Computed values

Calculations on the (11-20) facet of rhombohedral GaZnPtSr (R3m, No. 160) (t_film = 10.9 Å) with revPBE (remark: doubtful: it includes the strain energy of another functional's geometry) yield a surface energy of 0.69 J/m².
With LDA, we obtain for the (010) facet of orthorhombic SnBa2 (Pnma, No. 62) (t_film = 8.5 Å) (remark: doubtful: it includes the strain energy of another functional's geometry) a surface energy of 0.72 J/m².